{"compound": "gaseous MnI(CO)3", "system": "name: tricarbonyliodomanganese", "method": "B2GP-PLYP-D3(BJ)//ωB97X-D3(BJ)", "remark": "not checked against measurements; a ground state's spin is unsure; spin-contaminated", "EA_ad [eV]": 1.64}